rev-vdW-DF2 run on dissociation of adsorbed CH3CNCH2 into adsorbed CH2CNCH2 and H on the Al/Rh-terminated RhAl(110) surface finished: r(C···H) of the scissile bond in the transition structure = 1.55 Å, magnitude of the imaginary frequency at the transition state in the rigid-slab approximation = 738 1/cm, q_ads(TS), net Bader charge = -1.21 e, ZPVE correction to the forward barrier height = -0.13 eV
rev-vdW-DF2 run on elementary step C2H2* + * → CHC* + H* on Ru(10-11) finished: r(C···H) of the scissile bond in the transition structure = 1.49 Å, magnitude of the imaginary frequency at the transition state in the rigid-slab approximation = 817 1/cm, q_ads(TS), net Bader charge = -0.66 e, ZPVE correction to the forward barrier height = -0.14 eV
rev-vdW-DF2 run on reaction CH3C(O)NCH2* + O* → CH3C(O)NCH* + OH* on the Ir(111) surface finished: r(C···H) of the scissile bond in the transition structure = 1.40 Å, H-O bond length in the transition state (forming bond) = 1.24 Å, magnitude of the imaginary frequency at the transition state in the rigid-slab approximation = 1556 1/cm, q_ads(TS), net Bader charge = -1.00 e, ZPVE correction to the forward barrier height = -0.17 eV
rev-vdW-DF2 run on dissociation of adsorbed CHNH2 into CNH2* and H* on Si-terminated NiSi2(111) finished: r(C···H) of the scissile bond in the transition structure = 1.65 Å, magnitude of the imaginary frequency at the transition state in the rigid-slab approximation = 933 1/cm, q_ads(TS), net Bader charge = -1.06 e, ZPVE correction to the forward barrier height = -0.17 eV
rev-vdW-DF2 run on elementary step cyclo[CCH2CH2CHCHCH2CHCH]* → cyclo[CCCH2CH2CHCHCH2CH]* + H* on the Rh(211) surface finished: r(C···H) of the scissile bond in the transition structure = 1.49 Å, magnitude of the imaginary frequency at the transition state in the rigid-slab approximation = 922 1/cm, q_ads(TS), net Bader charge = -0.34 e, ZPVE correction to the forward barrier height = -0.18 eV
rev-vdW-DF2 run on the reaction CHCCCH* → CHCCC* + H* on Mo(110) finished: r(C···H) of the scissile bond in the transition structure = 1.47 Å, magnitude of the imaginary frequency at the transition state in the rigid-slab approximation = 1072 1/cm, q_ads(TS), net Bader charge = -2.16 e, ZPVE correction to the forward barrier height = -0.15 eV
rev-vdW-DF2 run on dissociation of adsorbed CHC into adsorbed C2 and H on the Al/Ir-terminated IrAl(110) surface finished: r(C···H) of the scissile bond in the transition structure = 1.48 Å, magnitude of the imaginary frequency at the transition state in the rigid-slab approximation = 1112 1/cm, q_ads(TS), net Bader charge = -1.19 e, ZPVE correction to the forward barrier height = -0.13 eV
rev-vdW-DF2 run on dissociation of adsorbed CH2CCH into CHCCH* and H* on Si-terminated TaSi2(10-12) finished: r(C···H) of the scissile bond in the transition structure = 1.72 Å, magnitude of the imaginary frequency at the transition state in the rigid-slab approximation = 982 1/cm, q_ads(TS), net Bader charge = -2.27 e, ZPVE correction to the forward barrier height = -0.16 eV
rev-vdW-DF2 run on dissociation of adsorbed Co(CH2CHCH2) into Co(CH2CHCH)* and H* on Si-terminated CoSi2(111) finished: r(C···H) of the scissile bond in the transition structure = 1.59 Å, magnitude of the imaginary frequency at the transition state in the rigid-slab approximation = 834 1/cm, q_ads(TS), net Bader charge = -1.04 e, ZPVE correction to the forward barrier height = -0.16 eV
rev-vdW-DF2 run on dissociation of adsorbed CH2NH into adsorbed CHNH and H on the N/Ti-terminated TiN(100) surface finished: r(C···H) of the scissile bond in the transition structure = 1.80 Å, magnitude of the imaginary frequency at the transition state in the rigid-slab approximation = 505 1/cm, q_ads(TS), net Bader charge = -0.33 e, ZPVE correction to the forward barrier height = -0.11 eV
rev-vdW-DF2 run on the reaction CH3C(CH2)CH3* → CH3C(CH2)CH2* + H* on Si-terminated Mo3Si(110) finished: r(C···H) of the scissile bond in the transition structure = 1.67 Å, magnitude of the imaginary frequency at the transition state in the rigid-slab approximation = 507 1/cm, q_ads(TS), net Bader charge = -0.53 e, ZPVE correction to the forward barrier height = -0.19 eV
rev-vdW-DF2 run on elementary step CHCHCHC* + * → CCHCHC* + H* on Co(0001) finished: r(C···H) of the scissile bond in the transition structure = 1.66 Å, magnitude of the imaginary frequency at the transition state in the rigid-slab approximation = 767 1/cm, q_ads(TS), net Bader charge = -1.03 e, ZPVE correction to the forward barrier height = -0.12 eV
rev-vdW-DF2 run on the reaction CH3CH2C* → CH3CHC* + H* on Ni/Si-terminated NiSi(111) finished: r(C···H) of the scissile bond in the transition structure = 1.56 Å, magnitude of the imaginary frequency at the transition state in the rigid-slab approximation = 820 1/cm, q_ads(TS), net Bader charge = -1.76 e, ZPVE correction to the forward barrier height = -0.14 eV